{"compound": "LiZnPTe₄", "space_group": "I-4, tetragonal", "method": "GGA-PBEsol", "formation enthalpy [eV per atom]": -0.18}